Computed values

Cu2SnS2Se [Cmc21] / DFT-PBEsol / lowest optical phonon at the zone centre (negative if imaginary): 42.55 cm⁻¹ / mean lattice thermal conductivity at 300 K: 5.425 W/(m K) / mean lattice thermal conductivity at 300 K with a single isotope of each element: 5.509 W/(m K)
Tl2Ga2AlN5 [R3m] / PET-OMAD-S (machine-learned potential) / lowest optical phonon at the zone centre (negative if imaginary): 35.16 cm⁻¹